Relaxed structures from a DFT study of OH adsorbed on diamond(111), with one H on each top C atom

They can include metastable forms and reference structures, such as a clean host or a free molecule. Learned potentials proposed many of the starting structures, and made any amorphous part.

A slab (C96H33O, net moment 1 μB), relaxed in r2SCAN+rVV10 with the first 48 atoms held:
130
Lattice="10.0616 0 0 -5.0308 8.7136 0 0 0 24" pbc="T T F"
H 1.258 0.726 5
H 3.773 0.726 5
H 6.288 0.726 5
H 8.804 0.726 5
H 0 2.905 5
H 2.515 2.905 5
H 5.031 2.905 5
H 7.546 2.905 5
H -1.258 5.083 5
H 1.258 5.083 5
H 3.773 5.083 5
H 6.288 5.083 5
H -2.515 7.261 5
H 0 7.261 5
H 2.515 7.261 5
H 5.031 7.261 5
C 1.258 0.726 6.101
C 3.773 0.726 6.101
C 6.288 0.726 6.101
C 8.804 0.726 6.101
C 0 2.905 6.101
C 2.515 2.905 6.101
C 5.031 2.905 6.101
C 7.546 2.905 6.101
C -1.258 5.083 6.101
C 1.258 5.083 6.101
C 3.773 5.083 6.101
C 6.288 5.083 6.101
C -2.515 7.261 6.101
C 0 7.261 6.101
C 2.515 7.261 6.101
C 5.031 7.261 6.101
C 0 0 6.615
C 2.515 0 6.615
C 5.031 0 6.615
C 7.546 0 6.615
C -1.258 2.178 6.615
C 1.258 2.178 6.615
C 3.773 2.178 6.615
C 6.288 2.178 6.615
C -2.515 4.357 6.615
C 0 4.357 6.615
C 2.515 4.357 6.615
C 5.031 4.357 6.615
C -3.773 6.535 6.615
C -1.258 6.535 6.615
C 1.258 6.535 6.615
C 3.773 6.535 6.615
C 0 0 8.156
C 2.515 0 8.156
C 5.03 -0.001 8.156
C 7.547 -0.001 8.156
C -1.256 2.179 8.155
C 1.258 2.178 8.156
C 3.771 2.179 8.155
C 6.288 2.179 8.156
C -2.515 4.357 8.156
C 0 4.357 8.156
C 2.515 4.357 8.156
C 5.031 4.357 8.156
C -3.773 6.535 8.156
C -1.258 6.535 8.156
C 1.258 6.533 8.155
C 3.773 6.535 8.156
C 0 1.452 8.669
C 2.515 1.452 8.669
C 5.028 1.453 8.661
C 7.549 1.454 8.66
C -1.258 3.631 8.669
C 1.258 3.631 8.669
C 3.773 3.631 8.669
C 6.288 3.631 8.669
C -2.515 5.809 8.669
C 0 5.809 8.669
C 2.516 5.809 8.669
C 5.031 5.809 8.668
C -3.773 7.987 8.668
C -1.258 7.987 8.67
C 1.258 7.985 8.661
C 3.774 7.987 8.669
C 0 1.452 10.216
C 2.516 1.452 10.216
C 5.032 1.451 10.228
C 7.545 1.451 10.228
C -1.258 3.63 10.216
C 1.258 3.631 10.216
C 3.773 3.63 10.216
C 6.288 3.631 10.217
C -2.515 5.809 10.216
C 0 5.81 10.216
C 2.515 5.809 10.216
C 5.031 5.809 10.216
C -3.773 7.987 10.216
C -1.258 7.987 10.217
C 1.257 7.988 10.228
C 3.773 7.986 10.217
C 6.289 0.726 10.598
C 1.258 0.726 10.703
C 3.771 0.723 10.71
C 8.806 0.723 10.707
C 0 2.904 10.704
C 2.516 2.904 10.704
C 5.032 2.907 10.709
C 7.544 2.908 10.708
C -1.258 5.083 10.703
C 1.258 5.083 10.704
C 3.773 5.083 10.704
C 6.289 5.084 10.703
C -2.516 7.261 10.704
C -0.004 7.261 10.71
C 2.519 7.261 10.709
C 5.032 7.261 10.703
H 1.259 0.725 11.807
H 3.768 0.721 11.812
H 8.812 0.72 11.811
H 0 2.905 11.807
H 2.517 2.904 11.808
H 5.031 2.91 11.812
H 7.545 2.914 11.811
H -1.257 5.084 11.807
H 1.258 5.085 11.808
H 3.773 5.083 11.807
H 6.288 5.084 11.807
H -2.515 7.261 11.807
H -0.006 7.259 11.812
H 2.519 7.258 11.812
H 5.032 7.26 11.807
H 6.174 0.62 12.596
O 6.001 0.482 13.551
H 6.762 0.872 13.99

A slab (C96H33O, net moment 1 μB), relaxed in r2SCAN+rVV10 with the first 48 atoms held:
130
Lattice="10.0616 0 0 -5.0308 8.7136 0 0 0 24" pbc="T T F"
H 1.258 0.726 5
H 3.773 0.726 5
H 6.288 0.726 5
H 8.804 0.726 5
H 0 2.905 5
H 2.515 2.905 5
H 5.031 2.905 5
H 7.546 2.905 5
H -1.258 5.083 5
H 1.258 5.083 5
H 3.773 5.083 5
H 6.288 5.083 5
H -2.515 7.261 5
H 0 7.261 5
H 2.515 7.261 5
H 5.031 7.261 5
C 1.258 0.726 6.101
C 3.773 0.726 6.101
C 6.288 0.726 6.101
C 8.804 0.726 6.101
C 0 2.905 6.101
C 2.515 2.905 6.101
C 5.031 2.905 6.101
C 7.546 2.905 6.101
C -1.258 5.083 6.101
C 1.258 5.083 6.101
C 3.773 5.083 6.101
C 6.288 5.083 6.101
C -2.515 7.261 6.101
C 0 7.261 6.101
C 2.515 7.261 6.101
C 5.031 7.261 6.101
C 0 0 6.615
C 2.515 0 6.615
C 5.031 0 6.615
C 7.546 0 6.615
C -1.258 2.178 6.615
C 1.258 2.178 6.615
C 3.773 2.178 6.615
C 6.288 2.178 6.615
C -2.515 4.357 6.615
C 0 4.357 6.615
C 2.515 4.357 6.615
C 5.031 4.357 6.615
C -3.773 6.535 6.615
C -1.258 6.535 6.615
C 1.258 6.535 6.615
C 3.773 6.535 6.615
C 0 0 8.156
C 2.515 0 8.156
C 5.03 -0.001 8.156
C 7.547 0 8.156
C -1.256 2.179 8.155
C 1.258 2.178 8.156
C 3.771 2.179 8.155
C 6.288 2.179 8.156
C -2.515 4.357 8.156
C 0 4.357 8.156
C 2.515 4.357 8.156
C 5.031 4.357 8.156
C -3.773 6.535 8.156
C -1.258 6.535 8.156
C 1.258 6.533 8.155
C 3.773 6.535 8.156
C 0 1.452 8.669
C 2.515 1.452 8.669
C 5.028 1.454 8.66
C 7.548 1.454 8.661
C -1.258 3.631 8.669
C 1.258 3.631 8.669
C 3.773 3.631 8.669
C 6.288 3.631 8.669
C -2.516 5.809 8.668
C 0 5.809 8.669
C 2.516 5.809 8.669
C 5.031 5.809 8.668
C -3.773 7.987 8.668
C -1.258 7.987 8.669
C 1.258 7.985 8.661
C 3.774 7.987 8.67
C -0.001 1.452 10.216
C 2.516 1.452 10.216
C 5.032 1.452 10.228
C 7.545 1.452 10.228
C -1.258 3.63 10.216
C 1.257 3.631 10.216
C 3.773 3.631 10.216
C 6.289 3.631 10.217
C -2.515 5.809 10.216
C 0 5.81 10.217
C 2.515 5.81 10.217
C 5.031 5.809 10.216
C -3.773 7.987 10.216
C -1.258 7.987 10.217
C 1.258 7.989 10.228
C 3.774 7.987 10.217
C 6.288 0.726 10.598
C 1.257 0.726 10.703
C 3.771 0.723 10.707
C 8.806 0.723 10.711
C 0 2.904 10.704
C 2.516 2.905 10.704
C 5.033 2.908 10.707
C 7.545 2.908 10.71
C -1.258 5.083 10.704
C 1.258 5.083 10.704
C 3.773 5.083 10.703
C 6.288 5.084 10.703
C -2.516 7.261 10.703
C -0.003 7.261 10.709
C 2.519 7.261 10.71
C 5.031 7.261 10.704
H 1.256 0.726 11.807
H 3.765 0.72 11.811
H 8.81 0.722 11.812
H -0.002 2.903 11.807
H 2.515 2.905 11.807
H 5.032 2.915 11.811
H 7.547 2.91 11.812
H -1.258 5.083 11.807
H 1.258 5.084 11.808
H 3.773 5.084 11.807
H 6.289 5.084 11.807
H -2.517 7.261 11.807
H -0.005 7.258 11.812
H 2.522 7.26 11.812
H 5.03 7.262 11.807
H 6.454 0.706 12.6
O 6.678 0.664 13.553
H 5.906 1.026 13.995

A slab (C96H33O, net moment 1 μB), relaxed in r2SCAN+rVV10 with the first 48 atoms held:
130
Lattice="10.0616 0 0 -5.0308 8.7136 0 0 0 24" pbc="T T F"
H 1.258 0.726 5
H 3.773 0.726 5
H 6.288 0.726 5
H 8.804 0.726 5
H 0 2.905 5
H 2.515 2.905 5
H 5.031 2.905 5
H 7.546 2.905 5
H -1.258 5.083 5
H 1.258 5.083 5
H 3.773 5.083 5
H 6.288 5.083 5
H -2.515 7.261 5
H 0 7.261 5
H 2.515 7.261 5
H 5.031 7.261 5
C 1.258 0.726 6.101
C 3.773 0.726 6.101
C 6.288 0.726 6.101
C 8.804 0.726 6.101
C 0 2.905 6.101
C 2.515 2.905 6.101
C 5.031 2.905 6.101
C 7.546 2.905 6.101
C -1.258 5.083 6.101
C 1.258 5.083 6.101
C 3.773 5.083 6.101
C 6.288 5.083 6.101
C -2.515 7.261 6.101
C 0 7.261 6.101
C 2.515 7.261 6.101
C 5.031 7.261 6.101
C 0 0 6.615
C 2.515 0 6.615
C 5.031 0 6.615
C 7.546 0 6.615
C -1.258 2.178 6.615
C 1.258 2.178 6.615
C 3.773 2.178 6.615
C 6.288 2.178 6.615
C -2.515 4.357 6.615
C 0 4.357 6.615
C 2.515 4.357 6.615
C 5.031 4.357 6.615
C -3.773 6.535 6.615
C -1.258 6.535 6.615
C 1.258 6.535 6.615
C 3.773 6.535 6.615
C 0 0 8.156
C 2.515 0 8.156
C 7.546 0 8.156
C -1.258 2.178 8.156
C 1.258 2.178 8.156
C 3.772 2.178 8.156
C 6.289 2.178 8.156
C -2.514 4.358 8.155
C 0 4.357 8.156
C 2.513 4.358 8.155
C 5.031 4.357 8.156
C -3.773 6.535 8.156
C -1.258 6.535 8.156
C 1.258 6.535 8.156
C 3.773 6.535 8.156
C 0 8.712 8.155
C 5.031 1.45 8.661
C 0 1.452 8.668
C 2.515 1.452 8.67
C 7.547 1.452 8.669
C -1.258 3.63 8.669
C 1.257 3.63 8.669
C 3.771 3.632 8.66
C 6.291 3.632 8.66
C -2.516 5.809 8.669
C 0 5.809 8.669
C 2.515 5.809 8.669
C 5.031 5.81 8.669
C -3.773 7.987 8.668
C -1.258 7.987 8.669
C 1.258 7.987 8.669
C 3.773 7.987 8.668
C 0 1.452 10.216
C 2.515 1.452 10.217
C 5.03 1.453 10.228
C 7.547 1.451 10.217
C -1.258 3.631 10.216
C 1.259 3.63 10.216
C 3.774 3.63 10.228
C 6.287 3.63 10.228
C -2.516 5.809 10.216
C 0 5.809 10.216
C 2.516 5.809 10.216
C 5.03 5.81 10.217
C -3.773 7.988 10.216
C -1.257 7.988 10.216
C 1.257 7.988 10.217
C 3.773 7.987 10.216
C 5.031 2.905 10.598
C 1.257 0.726 10.704
C 3.769 0.726 10.71
C 6.292 0.726 10.709
C 8.805 0.726 10.703
C 0 2.904 10.703
C 2.513 2.901 10.71
C 7.548 2.901 10.707
C -1.258 5.083 10.704
C 1.258 5.083 10.704
C 3.774 5.086 10.71
C 6.287 5.086 10.707
C -2.516 7.262 10.703
C 0 7.262 10.704
C 2.515 7.261 10.704
C 5.031 7.262 10.703
H 1.258 0.726 11.807
H 3.766 0.724 11.812
H 6.293 0.723 11.812
H 8.805 0.725 11.807
H 0.001 2.904 11.807
H 2.51 2.901 11.812
H 7.554 2.898 11.811
H -1.257 5.083 11.807
H 1.259 5.082 11.808
H 3.773 5.087 11.812
H 6.287 5.092 11.811
H -2.515 7.263 11.807
H 0 7.263 11.808
H 2.515 7.261 11.807
H 5.03 7.262 11.807
H 4.872 2.847 12.595
O 4.66 2.768 13.549
H 5.416 3.161 13.994

A slab (C96H33O, net moment 1 μB), relaxed in r2SCAN+rVV10 with the first 48 atoms held:
130
Lattice="10.0616 0 0 -5.0308 8.7136 0 0 0 24" pbc="T T F"
H 1.258 0.726 5
H 3.773 0.726 5
H 6.288 0.726 5
H 8.804 0.726 5
H 0 2.905 5
H 2.515 2.905 5
H 5.031 2.905 5
H 7.546 2.905 5
H -1.258 5.083 5
H 1.258 5.083 5
H 3.773 5.083 5
H 6.288 5.083 5
H -2.515 7.261 5
H 0 7.261 5
H 2.515 7.261 5
H 5.031 7.261 5
C 1.258 0.726 6.101
C 3.773 0.726 6.101
C 6.288 0.726 6.101
C 8.804 0.726 6.101
C 0 2.905 6.101
C 2.515 2.905 6.101
C 5.031 2.905 6.101
C 7.546 2.905 6.101
C -1.258 5.083 6.101
C 1.258 5.083 6.101
C 3.773 5.083 6.101
C 6.288 5.083 6.101
C -2.515 7.261 6.101
C 0 7.261 6.101
C 2.515 7.261 6.101
C 5.031 7.261 6.101
C 0 0 6.615
C 2.515 0 6.615
C 5.031 0 6.615
C 7.546 0 6.615
C -1.258 2.178 6.615
C 1.258 2.178 6.615
C 3.773 2.178 6.615
C 6.288 2.178 6.615
C -2.515 4.357 6.615
C 0 4.357 6.615
C 2.515 4.357 6.615
C 5.031 4.357 6.615
C -3.773 6.535 6.615
C -1.258 6.535 6.615
C 1.258 6.535 6.615
C 3.773 6.535 6.615
C 2.515 0 8.156
C 5.031 0 8.156
C 7.546 0 8.156
C 1.258 2.178 8.156
C 3.773 2.178 8.156
C 6.288 2.178 8.156
C 8.803 2.178 8.156
C 0 4.357 8.156
C 2.517 4.358 8.155
C 5.031 4.357 8.156
C 7.544 4.358 8.155
C -3.773 6.535 8.156
C -1.258 6.535 8.156
C 1.258 6.535 8.156
C 3.773 6.535 8.156
C 5.031 8.711 8.155
C 0 1.45 8.661
C 2.516 1.452 8.67
C 5.031 1.452 8.668
C 7.546 1.452 8.669
C -1.26 3.632 8.66
C 1.26 3.632 8.661
C 3.773 3.63 8.669
C 6.288 3.63 8.669
C -2.515 5.809 8.669
C 0 5.81 8.669
C 2.515 5.809 8.669
C 5.031 5.809 8.669
C -3.773 7.987 8.669
C -1.258 7.987 8.668
C 1.258 7.987 8.668
C 3.773 7.987 8.669
C 0 1.453 10.228
C 2.516 1.452 10.217
C 5.03 1.452 10.216
C 7.546 1.451 10.217
C -1.256 3.63 10.228
C 1.257 3.63 10.228
C 3.772 3.63 10.216
C 6.289 3.63 10.216
C -2.515 5.809 10.216
C 0 5.81 10.217
C 2.515 5.809 10.217
C 5.031 5.809 10.216
C -3.774 7.988 10.216
C -1.258 7.988 10.216
C 1.258 7.987 10.216
C 3.773 7.988 10.216
C 0 2.905 10.598
C 1.262 0.726 10.71
C 3.774 0.726 10.704
C 6.288 0.726 10.704
C 8.8 0.726 10.71
C 2.518 2.901 10.71
C 5.03 2.904 10.703
C 7.544 2.901 10.708
C -1.256 5.086 10.707
C 1.256 5.086 10.709
C 3.773 5.082 10.704
C 6.288 5.083 10.704
C -2.515 7.262 10.704
C 0 7.262 10.703
C 2.515 7.261 10.704
C 5.031 7.262 10.704
H 1.264 0.723 11.812
H 3.772 0.726 11.807
H 6.288 0.725 11.807
H 8.8 0.723 11.812
H 2.52 2.9 11.812
H 5.029 2.904 11.807
H 7.538 2.898 11.811
H -1.257 5.092 11.811
H 1.258 5.088 11.812
H 3.772 5.082 11.808
H 6.288 5.083 11.807
H -2.516 7.263 11.807
H 0 7.263 11.807
H 2.515 7.261 11.807
H 5.031 7.263 11.808
H 0.127 2.803 12.597
O 0.302 2.663 13.551
H -0.377 3.179 13.995

A slab (C96H33O, net moment 1 μB), relaxed in r2SCAN+rVV10 with the first 48 atoms held:
130
Lattice="10.0616 0 0 -5.0308 8.7136 0 0 0 24" pbc="T T F"
H 1.258 0.726 5
H 3.773 0.726 5
H 6.288 0.726 5
H 8.804 0.726 5
H 0 2.905 5
H 2.515 2.905 5
H 5.031 2.905 5
H 7.546 2.905 5
H -1.258 5.083 5
H 1.258 5.083 5
H 3.773 5.083 5
H 6.288 5.083 5
H -2.515 7.261 5
H 0 7.261 5
H 2.515 7.261 5
H 5.031 7.261 5
C 1.258 0.726 6.101
C 3.773 0.726 6.101
C 6.288 0.726 6.101
C 8.804 0.726 6.101
C 0 2.905 6.101
C 2.515 2.905 6.101
C 5.031 2.905 6.101
C 7.546 2.905 6.101
C -1.258 5.083 6.101
C 1.258 5.083 6.101
C 3.773 5.083 6.101
C 6.288 5.083 6.101
C -2.515 7.261 6.101
C 0 7.261 6.101
C 2.515 7.261 6.101
C 5.031 7.261 6.101
C 0 0 6.615
C 2.515 0 6.615
C 5.031 0 6.615
C 7.546 0 6.615
C -1.258 2.178 6.615
C 1.258 2.178 6.615
C 3.773 2.178 6.615
C 6.288 2.178 6.615
C -2.515 4.357 6.615
C 0 4.357 6.615
C 2.515 4.357 6.615
C 5.031 4.357 6.615
C -3.773 6.535 6.615
C -1.258 6.535 6.615
C 1.258 6.535 6.615
C 3.773 6.535 6.615
C 0 0 8.156
C 2.515 0 8.156
C 5.031 0 8.156
C 7.546 0 8.156
C -1.258 2.178 8.156
C 1.258 2.178 8.156
C 3.773 2.178 8.156
C 6.288 2.176 8.155
C -2.515 4.357 8.156
C 0 4.357 8.156
C 2.515 4.357 8.156
C 5.03 4.357 8.156
C -3.773 6.536 8.156
C -1.256 6.536 8.155
C 1.258 6.535 8.156
C 3.771 6.536 8.155
C 0 1.452 8.668
C 2.515 1.452 8.668
C 5.03 1.452 8.669
C 7.546 1.452 8.669
C -1.257 3.63 8.669
C 1.258 3.631 8.668
C 3.773 3.63 8.669
C 6.289 3.628 8.66
C -2.513 5.81 8.661
C 0 5.809 8.669
C 2.515 5.809 8.669
C 5.029 5.81 8.661
C -3.773 7.988 8.67
C -1.258 7.988 8.669
C 1.258 7.987 8.669
C 3.773 7.988 8.669
C 0 1.452 10.216
C 2.515 1.452 10.216
C 5.031 1.452 10.216
C 7.546 1.452 10.216
C -1.257 3.631 10.217
C 1.258 3.631 10.216
C 3.772 3.631 10.217
C 6.289 3.632 10.228
C -2.516 5.809 10.228
C -0.001 5.809 10.216
C 2.516 5.809 10.216
C 5.032 5.809 10.228
C -3.773 7.988 10.217
C -1.258 7.987 10.216
C 1.258 7.987 10.216
C 3.774 7.987 10.216
C 6.289 5.082 10.598
C 1.258 0.727 10.704
C 3.773 0.726 10.703
C 6.289 0.726 10.704
C 8.804 0.726 10.703
C 0.001 2.904 10.703
C 2.515 2.904 10.703
C 5.027 2.904 10.707
C 7.55 2.904 10.707
C -1.256 5.08 10.71
C 1.258 5.083 10.704
C 3.771 5.08 10.709
C -2.517 7.265 10.71
C 0 7.261 10.704
C 2.516 7.261 10.704
C 5.033 7.265 10.71
H 1.258 0.725 11.807
H 3.772 0.725 11.807
H 6.288 0.726 11.807
H 8.805 0.725 11.807
H 0.001 2.904 11.807
H 2.514 2.904 11.807
H 5.022 2.901 11.811
H 7.556 2.901 11.811
H -1.253 5.08 11.812
H 1.257 5.083 11.807
H 3.768 5.08 11.812
H -2.516 7.269 11.812
H -0.002 7.26 11.807
H 2.517 7.261 11.808
H 5.033 7.268 11.812
H 6.338 5.239 12.596
O 6.39 5.459 13.55
H 6.287 4.613 13.995
